Calculated properties

Formula	Space group	Functional	Result
BaPdIn	P-62m	DFT-PBEsol	V/N 25.9 Å3/atom
LiSrAs	Pnma	DFT-HSE06	calculated bandgap energy 1.72 eV